Simulation summary

compound  symmetry  system  functional  remark  electron work function [eV]
(010)-oriented monoclinic ScHf2Zr3N6 surface  C2/m, no. 12  14.4 Å film  r2SCAN  -  2.9
ThPd2Ge2  -  (100) slab, about 8 Å thick, with Sn for the outermost Ge  SG4  -  4.1
HfZn2Ga2  Cmcm  (110) surface, 7.6 Å film  PBEsol  -  4.0
Zr3Ta2AlC2  P3m1  (11-20) surface, 7.9 Å film  r2SCAN  -  3.2
(100)-oriented tetragonal Fe4Co4Ni5 surface  I4/m, no. 87  8.9 Å film  PBEsol  -  4.5
(0001)-oriented hexagonal Ba3IrC3N3 surface  P63/m, no. 176  8.6 Å film  PBEsol  -  2.1
Rb2AgNiF6  Fm-3m  (110) surface, 11.9 Å film  r2SCAN  -  6.0
VRuRhZn  F-43m  (110) surface, 6.3 Å film  HISS+SOC  -  4.5
(100)-oriented tetragonal YMn2Si2 surface  I4/mmm, no. 139  7.7 Å film  optB86b-vdW  -  4.4
delafossite CuGaO2  R-3m  (10-10) surface, 6.9 Å film  HISS+SOC  doubtful  5.9
(001)-oriented orthorhombic ZrCoGa2 surface  Cmcm, no. 63  9.5 Å film  PBEsol  -  4.3
MgPtIn4  I4/mcm  (100) surface, 3.4 Å film  r2SCAN  doubtful: the k-mesh, or the interpolation on it, may be too coarse  4.0
ScPd3Au3  R-3  (10-11) surface, 11.8 Å film  v2-sregTM  -  4.7
(010)-oriented orthorhombic Au2CuSn3 surface  Cmcm, no. 63  11.2 Å film  r2SCAN+SOC  doubtful  4.4
(001)-oriented cubic V4SbSe8 surface  F-43m, no. 216  5.1 Å film  PBEsol  -  4.8
VMo2  Cmcm  (010) surface, 6.5 Å film  vdW-DF2  -  4.9
(110)-oriented triclinic PdAg2GaF6 surface  P-1, no. 2  6.5 Å film  r2SCAN+SOC  -  6.4
(11-20)-oriented trigonal TaCo2NiSi5 surface  P3m1, no. 156  7.6 Å film  TASK  -  4.5
(110)-oriented tetragonal Co2CuAl3 surface  P4/mmm, no. 123  6.0 Å film  HSE06  doubtful  4.8
(10-10)-oriented hexagonal Sc3AgAl3Ge2 surface  P-62m, no. 189  11.7 Å film  HSE06  -  3.3
(110)-oriented tetragonal Zr3Pd5 surface  P4/mmm, no. 123  4.9 Å film  PBEsol  -  4.1
Au6Ag5Sn  C2/m  (010) surface, 4.4 Å film  EV93  -  3.9
Ta2WB2  -  (100) slab, about 12 Å thick (on the ordered crystal's own axes)  HSE12s  -  4.2
(101)-oriented tetragonal V4MoIr5 surface  P4/mmm, no. 123  5.4 Å film  r2SCAN  -  4.5